Compound & System & Theory & Remark & Result \\
\hline
a 2-atom Ir cluster on bare Si(100), with buckled dimers (p(2×2)) & lowest form found, including any reaction with the surface & DFT (PBEsol) & the same calculation in r2SCAN+rVV10 missed its lab check; an atom lies within the surface; may include a change of the surface itself; it reacts with the surface, and a lower structure may well be missing & binding energy per atom against isolated adatoms (positive if bound) 0.56 eV \\
Al_3 cluster adsorbed on Cu(100) & lowest form found, unreacted with the surface & RPBE & the same calculation in r2SCAN+rVV10 missed its lab check & binding energy per atom against isolated adatoms (positive if bound) 0.14 eV; energy to detach one atom as an isolated adatom 0.27 eV; energy per atom relative to the bulk metal -0.02 eV; binding energy per atom against free atoms (positive if bound) 3.18 eV \\
Ir_6 cluster adsorbed on Ag(111) & lowest form found, unreacted with the surface & DFT (PBEsol) & the same calculation in r2SCAN+rVV10 missed its lab check & binding energy per atom against isolated adatoms (positive if bound) 2.31 eV; energy per atom relative to the bulk metal 2.21 eV; binding energy per atom against free atoms (positive if bound) 6.17 eV; energy to split into adsorbed clusters of 4 and 2 atoms 3.80 eV; energy to split into adsorbed clusters of 3 and 3 atoms 4.43 eV \\
Mo_2 supported on the 0.25 ML (2×2) phase of hcp-bound O on Ru(0001) & lowest form found, unreacted with the surface & RPBE & the same calculation in r2SCAN+rVV10 missed its lab check; rests on an intact structure that is metastable against reacting with the surface & binding energy per atom against isolated adatoms (positive if bound) 0.50 eV; energy to detach one atom as an isolated adatom 1.00 eV; energy per atom relative to the bulk metal 1.76 eV; binding energy per atom against free atoms (positive if bound) 3.89 eV \\
W_4 cluster on clean Si-Co-Si-trilayer-terminated CoSi2(111) & lowest form found, unreacted with the surface & r2SCAN+rVV10 & this method missed its lab check; rests on an intact structure that is metastable against reacting with the surface; the flat form isn't level & binding energy per atom against isolated adatoms (positive if bound) -0.73 eV; energy to detach one atom as an isolated adatom -0.11 eV; energy per atom relative to the bulk metal 1.35 eV; binding energy per atom against free atoms (positive if bound) 7.00 eV; energy to split into adsorbed clusters of 2 and 2 atoms 1.77 eV \\
Fe_6 cluster on monolayer WSe2 & lowest form found, unreacted with the surface & r2SCAN+rVV10 & this method missed its lab check; a much lower form may have been missed & binding energy per atom against isolated adatoms (positive if bound) 1.46 eV; energy to detach one atom as an isolated adatom 2.26 eV; energy per atom relative to the bulk metal 2.15 eV; binding energy per atom against free atoms (positive if bound) 2.73 eV; energy to split into adsorbed clusters of 3 and 3 atoms 4.07 eV \\
a 5-atom Ir cluster on α-cristobalite SiO2(101) with 4.9 F per nm² & lowest form found, unreacted with the surface & DFT (PBEsol) & the same calculation in r2SCAN+rVV10 missed its lab check; an atom lies within the surface; a lower flat form between the capping groups may have been missed; rests on an intact structure that is metastable against reacting with the surface; a cluster reacted with the surface in this method; the flat form may be barely stable, or a saddle; the flat form isn't level & binding energy per atom against isolated adatoms (positive if bound) 3.11 eV; energy to detach one atom as an isolated adatom 4.19 eV \\
a 3-atom Fe cluster on bare TiN(111), ending in Ti & lowest form found, unreacted with the surface & r2SCAN+rVV10 & this method missed its lab check; the program warned about an electronic state; the slab's magnetism may be an artefact & binding energy per atom against isolated adatoms (positive if bound) 0.31 eV; energy to detach one atom as an isolated adatom 0.67 eV; energy per atom relative to the bulk metal 0.63 eV; binding energy per atom against free atoms (positive if bound) 4.26 eV \\